DFT results

Q: What does r2SCAN meta-GGA give for Sr2Pt3Ga4Sn [P-4m2] (remark: metallic, and in good metals electrons carry most of the heat)?
A: The bulk over shear modulus is 4.08, the longitudinal sound speed is 3.62 km/s, the transverse sound speed is 1.55 km/s, the mean sound speed is 1.76 km/s, the Debye temperature is 191 K and the minimum lattice thermal conductivity is 0.50 W/(m K).